Simulation summary

crystal	system	functional	remark	result
polar orthorhombic (Pca21) HfO2 with Al on 6.25% of the cation sites and Nb on 6.25% of the cation sites	stress-free, one quasi-random Hf28Al2Nb2O64 cell, uniform polarization reversal with oxygen crossing the cation planes, through Pbcm	PBEsol	not checked against measurements	switching barrier 153.7 meV per formula unit; energy of the reversed state relative to the start, with the dopants left in place 3.3 meV per formula unit; spontaneous polarization (half the charge switched along c) 73.5 μC/cm²
La-doped wurtzite Al0.83Sc0.17N with La on 2.08% of cation sites	σ = 0, Al39Sc8LaN48 SQS (one configuration), homogeneous P reversal, wurtzite → h-BN-like → inverted wurtzite	r²SCAN+rVV10	not checked against measurements	switching barrier 172.3 meV per formula unit; energy of the reversed state relative to the start, with the dopants left in place 2.6 meV per formula unit; spontaneous polarization (half the charge switched along c) 123.0 μC/cm²
w-Al0.75Sc0.25N:(Mg,O) with Mg substituting 2.08% of cations and O substituting 2.08% of anions	σ = 0, Al35Sc12MgN47O SQS (one configuration), homogeneous P reversal, wurtzite → h-BN-like → inverted wurtzite	PBEsol	not checked against measurements	switching barrier 88.7 meV per formula unit; energy of the reversed state relative to the start, with the dopants left in place 9.8 meV per formula unit
Zn/Ta co-substituted wurtzite GaN with cation-site fractions of 4.17% Zn and 2.08% Ta	σ = 0, Ga45Zn2TaN48 SQS (one configuration), lowest path found for P reversal of 48 f.u., no constraint on the path	HSE06 on r²SCAN+rVV10 geometries	not checked against measurements	switching barrier 106.5 meV per formula unit
wurtzite Al0.83Sc0.17N with Lu on 4.17% of the cation sites	stress-free, one quasi-random Al38Sc8Lu2N48 cell, uniform polarization reversal through the layered hexagonal structure	PBEsol	not checked against measurements	switching barrier 115.4 meV per formula unit; energy of the reversed state relative to the start, with the dopants left in place 0.9 meV per formula unit; spontaneous polarization (half the charge switched along c) 119.7 μC/cm²
polar orthorhombic (Pca21) Hf0.5Zr0.5O2 with Ge on 9.38% of the cation sites	stress-free, one quasi-random Zr15Hf14Ge3O64 cell, uniform polarization reversal with the polar and spacer layers swapping roles	r²SCAN+rVV10	not checked against measurements; the band's highest image may be no saddle; another path to the same state is lower	switching barrier 37.8 meV per formula unit
wurtzite-type Al0.75Sc0.25N substituted with zinc on 18.8% of the cation sites and compensating nitrogen vacancies on 6.25% of the nitrogen sites	σ = 0, Al27Sc12Zn9N45 SQS (one configuration), lowest path found for P reversal of 48 f.u., no constraint on the path	r²SCAN+rVV10	not checked against measurements	switching barrier 45.6 meV per formula unit
Ga-doped wurtzite Al0.83Sc0.17N with Ga on 16.7% of cation sites	σ = 0, Al32Sc8Ga8N48 SQS (one configuration), homogeneous P reversal, wurtzite → h-BN-like → inverted wurtzite	HSE06 on r²SCAN+rVV10 geometries	not checked against measurements	switching barrier 203.2 meV per formula unit